{"formula": "near-interface V_Si in the pseudomorphic Si/Si0.75Ge0.25(001) heterostructure", "case": "2.1 Å from interface 1 on the Si0.75Ge0.25 side, site with 4 Si neighbors", "xc": "HSE", "remark": "one site in one model; one charge is only metastable; a nearby site is lower; a lower state of another sort isn't counted; this method missed its lab check", "(+2/+1) charge transition level above the VBM of Si0.75Ge0.25 [eV]": -0.12, "(+2/+1) charge transition level below the CBM of Si0.75Ge0.25 [eV]": 1.13, "+2/+1 trap level above the silicon valence band edge [eV]": 0.04, "CTL (+2/+1) depth below the Si CBM [eV]": 0.94}
{"formula": "Si dangling bond (backed by three Si) with added S near the interface of SiO2 on Si0.75Ge0.25(001) strained to Si", "case": "within Si0.75Ge0.25, 0.8 Å from interface no. 2", "xc": "r²SCAN", "remark": "one site in one model; a lower structure may be missing; the passivant also bonds to other atoms; the defect moves or rebonds away from this site; a nearby site is lower; its depth differs with its charge; the same calculation in HSE06 missed its lab check", "(0/-1) charge transition level above the VBM of Si0.75Ge0.25 [eV]": 0.00}